formula	case	method	remark	activation barrier [eV]	reverse barrier (from the adsorbed products) [eV]	overall barrier (largest rise from any state to a later one, desorption included) [eV]
otherwise Cl-passivated Si(001)-2×1 surface	reaction Cl* + H* → HCl(g) (recombinative desorption) at the two atoms of one dimer (Si-Cl and Si-H), 2.36 nm² cell	rev-vdW-DF2//r²SCAN+rVV10	r2SCAN+rVV10 missed its lab check on barriers; the saddle may be that of another motion	2.36	0.15	2.78